Simulation summary

Calculations on a nearest-neighbor H_i–H_i pair in rutile TiO2 (charge 0, spin 1, about C1 symmetry, nucleus: Ti with 6 O at 1.99 to 2.04 Å, 5.46 Å from the atom with the most spin) with HSE (remark: hardly checked against measurements for such a metal; much of the isotropic part may be the PAW potential's error; the orbital term is left out, and may be large) yield a ⁴⁷Ti isotropic hyperfine coupling constant of 14.7 MHz.